DFT results

B3LYP-D4/C-PCM predicts that the first intermediate in the aqueous cleavage of the B-O bond of B(OH)2-OSi(OH)3 (a cluster model of borosilicate glass) by HF with HCl (3 further explicit waters, etchant at 1 mol/L, its parts already together, associative path; at this point: adduct) has a length of the B–O bond to the leaving group of 1.494 Å, a length of the new B-F bond of 1.450 Å and an angle subtended at the central atom by the added group and the leaving group of 107 °.

r2SCAN+rVV10 predicts that initially bare anatase TiO2(101), after replacing 3.4 O per nm² by S (1.16 nm² supercell) (remark: from a provisional projection) has an average ICOHP of the S-Ti bonds for added S coordinated to 2 Ti of -4.30 eV and an ICOBI_avg (S–Ti) for added S with 2 S–Ti bonds of 1.03.

transition-state theory on optB88-vdW//r2SCAN+rVV10 gives the reaction HfCl4 → HfCl3* + Cl* at a full inhibitor layer of hexanethiol (bound by HexSH → C6H13S* + ½ H2; 6.1 per nm²) on W (110), bare (cell footprint 1.48 nm², gas pressure set to 10 Pa) (remark: not checked against measurements; a higher saddle may lie on the way; from a constrained structure, not a true saddle; the inhibitors move aside, over an unknown barrier; the top may be a constrained point on the way into the layer; with estimated vibrations) a log10 k_fwd (k_fwd in s⁻¹, adsorbed reactant) at 250 °C of -8.7.

optB88-vdW//rev-vdW-DF2 gives the reaction Ru(acac)2(CO)2* + O* → Ru(acac)2(CO)* + CO2* on Ru(10-15) (acac: acetylacetonate) (remark: this method puts whole depositions too far uphill) an energy change of the surface reaction, each species adsorbed on its own of -1.38 eV.

harmonic transition-state theory on RPBE//rev-vdW-DF2 predicts that the reaction NbCp(CO)4* + H* → Nb(CO)4* + CpH* on Si-terminated NbSi2(10-12) (remark: the surface itself rearranges; the saddle is only one stage's, and another may be higher; the barrier may be far too high, as the path may not begin at the reactant's lowest pose; DFT didn't follow the whole path) has a log10 of the backward rate constant in site⁻¹ s⁻¹ at 300 °C and unit coverages of -6.1.

PBE0-D3(BJ)//ωB97X-D3(BJ) predicts that the gas-phase reaction Si(CH3)3(OCH3) + Si(O)(OSiH3)3 → Si(CH2)(CH3)2(OCH3) + Si(OH)(OSiH3)3 (second reactant: a molecular model of a non-bridging oxygen, which is an Si-O radical; surface modeled: silica) (remark: not checked against measurements) has an enthalpy barrier at 298 K with respect to the free reactants on the doublet potential energy surface of -34.8 kJ mol⁻¹.

RPBE gives the Ti vacancy on Al/Ti-terminated L10 TiAl(101) (ideal cut) (remark: the same calculation in r2SCAN missed its lab check on pure metals' adatoms; a lower path may exist; uses lower magnetic states in which it wasn't relaxed) an activation energy for migration across [010] of 2.68 eV and a diffusion activation energy Q = E_f + Em across [010], stoichiometric crystal at 300 °C of 3.55 eV.

DD-PBE0 on r2SCAN geometries predicts that an extra Co atom in amorphous HfO2 (charge 0, mean over cells) (remark: not checked against measurements; a learned potential made the glass; a lower path may be missing) has an Em for migration 10 Å away from the lowest-energy site of 2.03 eV.

r2SCAN+rVV10 predicts that the reaction Mo(CO)6 → Mo(CO)5* + CO at a full inhibitor layer of trimethoxy(phenyl)silane (bound by SiPh(OMe)3 + H* → SiC8H11O2* + CH4O; 2.1 per nm²), less one molecule per cell, on a-SiO2 slab with 4.1 surface OH per nm² (surface cell area 1.45 nm²) (remark: one patch of a glass that a learned potential made; the reference layer relaxed to a lower form; the slab has a lower form) has a length of the reacting Mo–O bond in the transition-state structure of 2.70 Å and a length of the reacting Mo–C bond in the transition-state structure of 2.76 Å.

PBE0-D3(BJ) on r2SCAN+rVV10 geometries gives the reaction Si-N + CH3OH → Si-OCH3 + H-N of one molecule with one Si-N bond in amorphous hydrogenated silicon nitride (SiN:H) with 20 atomic percent hydrogen (simulation cell Si44N62H26) (single representative site, d(Si–N) = 1.74 Å, attacked Si coordination: 1 H + 3 N, leaving N coordination: 3 Si, ∠Si–N–Si = 111° and 126° to the breaking bond) (remark: not checked against measurements; the glass is a bond-switching model) an energy of the pre-reaction complex relative to the gas-phase molecule and the bare glass of 1.21 eV.

r²SCAN predicts that an O atom (bonded to 2 Ga and 2 Zn; 3.25 Å from the defect) at interstitial H (charge +1; as a hydroxyl; nearest metals Ga at 2.4 Å, Zn at 2.6 Å, In at 2.7 Å, Ga at 2.8 Å and In at 2.9 Å) in a-In–Ga–Zn–O with cation ratio In:Ga:Zn = 2:2:1 (remark: such values missed their lab check; a learned potential made the glass) has a C_Q(¹⁷O) of -2.60 MHz and an EFG asymmetry parameter η of 0.85.

r2SCAN ΔSCF on r2SCAN+rVV10 geometries predicts that a C atom (bonded to 2 H, N and C) of gaseous ethylmethylamine (HNEtMe) (isolated, in vacuum) has a binding energy Eb of the carbon 1s level with respect to the vacuum level on a scale anchored to one measured peak of 291.32 eV, an EB(C 1s) − EB(C 1s of C bonded to 4 H in gas-phase CH4) of 0.48 eV, an initial-state component of the C 1s binding energy shift with respect to C coordinated by 4 H atoms in gaseous CH4 of 1.11 eV and a final-state component ΔE_final of the C 1s shift from C bonded to 4 H in CH4 gas of -0.63 eV.

ωB97M-V//PBE0-D3(BJ) gives the gas-phase reaction GeMeF3 → GeMeF2 + F an enthalpy of bond dissociation at 298 K of 533.9 kJ mol⁻¹, a ΔG_rxn at 298 K and 1 bar of 488 kJ mol⁻¹, a ΔG_rxn at 500 K and 1 bar of 457 kJ mol⁻¹ and a ΔG_rxn at 700 K and 1 bar of 426 kJ mol⁻¹.

ωB97M-V//ωB97X-D3(BJ) gives the gas-phase dissociative ionization e⁻ + GaMe2Ph → GaMe2 + Ph⁺ + 2 e⁻ (remark: not checked against measurements) an Eth (thermochemical, 0 K) of 11.82 eV.

rev-vdW-DF2 gives an ordered monolayer of the carboxylic acid C9H18O2 (R-COOH → RCOO* + H*, R = octyl, H* on a surface anion) on bare monoclinic WO3(001) (3.69 molecules per nm², 2 per cell) (remark: not checked against measurements; protons moved, so the layer isn't quite the equation's product) a grafting energy per molecule from the vapour onto the ungrafted surface (favourable when negative) of -1.87 eV and a reaction energy per unit area relative to the uncoated surface and gas-phase molecules (negative = favorable) of -6.9 eV/nm².

RPBE//rev-vdW-DF2 predicts that the reaction CHCHCHCCHC* + O* → CCHCHCCHC* + OH* on Rh(111) has an energy barrier measured from the isolated adsorbed reactants of 1.38 eV.

r2SCAN+rVV10//rev-vdW-DF2 gives solid C8H12Ge (SMILES C=[CH][Ge]([CH]=C)([CH]=C)[CH]=C) (molecular crystal, space group Pbca, 8 formula units per primitive cell, hypothetical packing copied from the Si analogue) (remark: the same calculation in rev-vdW-DF2 missed its lab check on differences between like compounds) an energy of sublimation in the static-lattice approximation of 70.8 kJ mol⁻¹ and a heat of sublimation at 298 K (approximated as static energy − 2RT) of 65.8 kJ mol⁻¹.

RPBE on r2SCAN geometries gives the recoil ejection of GeCl from the surface of (100) face of Si0.5Ge0.5 with a dimer reconstruction of 2×1 periodicity and one chemisorbed chlorine per dimer atom (kick along the outward normal to the group GeCl as a whole, which has 2 Ge-Ge and 1 Ge-Si bonds to the surface and whose Ge lies 2.05 Å below the highest atom, 1.22 nm² cell at 0 K) (remark: not checked against measurements) a frozen-fragment dissociation energy for loss of neutral GeCl of 4.05 eV.

r2SCAN+rVV10 predicts that MeOH adsorbed on Si(111), with one CH3 on each top Si atom (non-dissociative adsorption, θ = 0.87 nm⁻²) has a nearest nonbonded approach of adsorbate O to surface H of 2.62 Å, a maximum adsorption-induced C–O bond length change of 0.001 Å, a maximum adsorption-induced C–H bond length change of 0.001 Å and a maximum adsorption-induced O–H bond length change of 0.001 Å.

HSE06 on r2SCAN+rVV10 geometries gives rutile TiO2 with 1 Ti replaced by Sr and 2 interstitial hydrogen in a supercell of 8 formula units (lowest-energy configuration in the search, zero-stress geometry, symmetry Cm) (remark: not checked against measurements; the rutile cell is partly reconstructed) a theoretical bandgap energy of 4.2 eV.

r²SCAN predicts that an H atom (neighbours Ga at 1.59 Å (which has 3 O), Zn at 2.02 Å (4 O); nearest O at 2.46 and 2.69 Å) at an O vacancy holding one H (charge 0; as H on metal; the missing O was bonded to 2 In, 1 Ga and 1 Zn; nearest metals Zn at 2.0 Å, Ga at 2.2 Å, In at 2.6 Å, In at 2.9 Å and Ga at 3.2 Å) in reduced-density amorphous InGaZnO4 (ρ = 4.75 g cm⁻³) (remark: a learned potential made the glass; this form is never the stable one in HSE06) has a Ns↑ − Ns↓ in the atom's PAW sphere of 0.003 electrons.

PBEsol ΔSCF on r2SCAN+rVV10 geometries gives a Cl atom (no bond to the surface; accepting 2 H bonds from O) of reacted SiMe3Cl (split into C3H9Si (on O) and Cl (with no bond to the surface)) on Ge(100)-(2×1) with every dimer capped by one OH and one H, the OH groups aligned on one side of the row (surface concentration Γ = 0.78 nm⁻²) (remark: not checked against measurements; other products may be lower) a Cl 2p3/2 binding energy shift relative to Cl bonded to Si in gas-phase trimethylchlorosilane of -2.96 eV.

PBE0-D3(BJ)//ωB97X-D3(BJ) predicts that gaseous CrO (name: chromium monoxide) (remark: not checked against measurements; a ground state's spin is unsure) has an adiabatic electron affinity of 1.16 eV and a vertical photodetachment energy of the anion of 1.22 eV.

ωB97X-D3(BJ) predicts that the transition state of the gas-phase reaction Si(OCH3)3(CH2CH2CH3) + Si(OH)2(OSiH3)2 → Si(OCH3)2(CH2CH2CH3)(OSi(OH)(OSiH3)2) + CH3OH (singlet path; second reactant: a molecular model of a geminal silanol; surface modeled: silica) has a length of the Si-O bond being cleaved of 1.82 Å, a breaking-bond Si-O MBO of 0.80, a length of the H-O bond being cleaved of 1.26 Å, a breaking-bond H-O MBO of 0.35, a length of the developing silicon–oxygen bond of 1.95 Å and a Mayer bond index for the forming Si-O bond of 0.67.

rev-vdW-DF2 predicts that HCO adsorbed on Ir(111) precovered with 11.6 F per nm² (1.03 nm² cell) has a shortest interfacial C–Ir bond, adsorbate C to surface Ir of 1.98 Å, a shortest interfacial O–Ir bond, adsorbate O to surface Ir of 2.14 Å, an internal C-H bond length of the adsorbate of 1.11 Å and an internal C-O bond length of the adsorbate of 1.25 Å.

ωB97X-D3(BJ) predicts that gaseous BH(OiPr)⁺ (singlet, cation of: hydrido(isopropoxo)boron) has a net atomic charge of boron in the Hirshfeld scheme of 0.55 e, a Hirshfeld charge on the terminal H atom bonded to the central B of 0.08 e and a total Hirshfeld charge of the OCH(CH₃)₂ fragment of 0.38 e.

r²SCAN gives Pd migration by the vacancy mechanism in TiN (space group Fm-3m) (on N's site, paired with a vacancy of N) a μ(Pd) in the lowest-energy state of 0.0 μB, a relaxation volume Ω_rel of the lowest-energy state of 13.7 Å3, a d_min(Pd-Ti) in the lowest-energy configuration of 2.35 Å and a d_min(Pd-N) in the lowest-energy configuration of 3.00 Å.

r²SCAN gives N in an interstitial position in cuprite (cuprous oxide) (remark: the spin is unsure; a lower state may be missing; this charge state isn't settled) a μ_N in the PAW sphere at defect charge state q = +1 of 0.55 μB, a μ_N in the PAW sphere at defect charge state q = 0 of 0.25 μB and a μ_N in the PAW sphere at defect charge state q = -2 of 0.24 μB.

r2SCAN-D4//ωB97X-D3(BJ) gives the gas-phase dissociation Si(CH2tBu)Cl3 → SiCl3 + CH2tBu (remark: not checked against measurements) a bond strength (BDE, 0 K) of 3.49 eV.

r²SCAN gives P replacing C in 4H-silicon carbide (space group P63mc, No. 186) (4H polytype, charge +1, on the C site with 4 Si at 1.89 Å, atom: C with 4 Si at 1.86 to 1.90 Å, 3.2 Å from the defect) a QTAIM atomic charge of C in the ground state of -2.72 e and a defect-induced change in the Bader charge on carbon of 0.01 e.

r2SCAN+rVV10 gives monoclinic ZrO2, space group P21/c, doped with barium (6.25% of cation sites) and containing 3.12% compensating oxygen vacancies (in-plane cell vectors of the polar phase's (001) plane scaled by 0% biaxial strain, own orientation of lowest energy, one special quasi-random Zr30Ba2O62 cell) an average Bader charge of Ba of 1.54 e, an average Bader charge of Zr of 2.67 e and an average Bader charge of O of -1.34 e.

r²SCAN gives an In atom (bonded to 5 O at 2.08 to 2.25 Å) in amorphous In-Ga-Zn oxide (In:Ga:Zn = 4:1:1) (defect-free, quenched sample 2) (remark: such values missed their lab check, which had only other elements; a learned potential made the glass; the sign means little, as η is near 1) a C_Q (e²qQ/h) of ¹¹⁵In of -136 MHz and an EFG asymmetry parameter η of 0.91.